FePTe3, 2D form by r2SCAN meta-GGA => electron affinity 4.75 eV